Computed values

We ran transition-state theory on rev-vdW-DF2//r²SCAN+rVV10 on dicarbonyl(cyclopentadienyl)(ethyl)ruthenium adsorbed on bare Co(0001) surface (0.84 nm² slab cell, gas phase at 10 Pa) (remark: this method missed its lab check on desorption) and found that its log₁₀ of the equilibrium fractional surface coverage of the undissociated molecule at 250 °C, reactions excluded is 0.0.
When H2 adsorbed on AlN(0001), with NH2 on three in four of the top Al atoms and NH3 on the rest, carrying the product of Mo(PhEt)2 → Mo(PhEt)* + PhEt (cell footprint 1.00 nm²) is calculated with r²SCAN+rVV10 (remark: its electronic state is in doubt; the polar slab has an unscreened field; the precursor's own reaction is doubtful), the dipole moment change per cell upon adsorption (positive end outward = positive) is 0.01 e Å, the adsorption-energy ZPE correction is 0.04 eV and the ΔS_ads^harm at 250 °C, 1 bar is -58 J/(mol K).